DFT results

Compound, System, Functional, Remark, ³³S Fermi contact hyperfine coupling [MHz], Uniaxial hyperfine constant (A∥ − a)/2 of sulfur-33 [MHz]
silicon-I, "substitutional S complexed with Cl at an interstitial site, charge 0, spin 1/2, about Cs symmetry, nucleus: S with 2 Si at 2.18 Å, part of the defect, 3.28 Å from the atom with the most spin", PBEsol on HSE06 geometries, the isotropic part lacks core polarization, 21.6, 1.15